Computed values

formula  space group  method  result
Sc₂BiSb  R3̄m, No. 166  r2SCAN+rVV10  minimum Sc–Sb interatomic distance 2.93 angstrom; minimum Sc–Bi interatomic distance 2.99 angstrom
C₁₀H₇Br₂NO₃S  P1̄, No. 2  r2SCAN+rVV10 shifted to the HSE06 gap  refractive index n (λ → ∞) 1.84; electronic dielectric constant 3.38; optical constant n at 589 nm 1.90; birefringence Δn at long wavelengths 0.439; Δn(589 nm) 0.494; Abbe value 16